Computed values

DFT-r2SCAN run on Hf2Ti3N4 (space group P-3m1, trigonal) finished: calculated density = 8.96 g/cm3, signed distance to the hull of all other phases (positive above) = 65 meV/atom, cohesive energy of the solid = 6.84 eV atom⁻¹, electronic density of states at the Fermi level N(EF) = 0.37 per eV per atom